First-principles data

Within PBEsol, the N_S defect (next to 2 Mo and 1 W) in a sheet of MoWS2Se2 (1-in-12 replacement) is found to have a M_tot per cell of 1 Bohr magnetons and a largest on-site spin moment of 0.213 Bohr magnetons.
Within HSE06, ZrTiCoPd in P4mm is found to have a calculated bandgap energy of 0.00 eV.
Within MS-B86bl, SnAu6In2Sb in Pmm2, No. 25 (remark: doubtful: it includes the strain energy of another functional's geometry) is found to have a mixing energy relative to InAu3Sn and InAu3Sb in the Pmmn structure of -1.355 meV/atom.
Within HISS, Cd substituting for Zn in La2FeZnC in P4/mmm (1 in 6) is found to have a spin polarisation near the Fermi level of 13.49 %, a M_tot per cell of 12.44 Bohr magnetons and a largest on-site spin moment of 2.882 Bohr magnetons.